1. polar orthorhombic (Pca21) HfO2 with In on 12.5% of the cation sites and Ta on 12.5% of the cation sites, stress-free, one quasi-random Hf24In4Ta4O64 cell, single domain, axis 1 the long one and 3 along the polarization as counted from fluorite: LDA (remark: not checked against measurements) C11 386 GPa, C22 400 GPa, C33 384 GPa, C23 138 GPa, C13 119 GPa, C12 159 GPa